Q: What does PBE+D3(BJ) give for WMoSSe3 (P3m1)?
A: The unit cell dimension a is 3.245 Å and the lattice constant c is 12.60 Å.